crystal; space group; functional; rms displacement along one axis at 298 K (Zr) [Å]; rms displacement along one axis at 298 K (Ag) [Å]; rms displacement along one axis at 298 K (Sb) [Å]
AgSb3Zr5; P63/mcm; r2SCAN; 0.074; 0.084; 0.073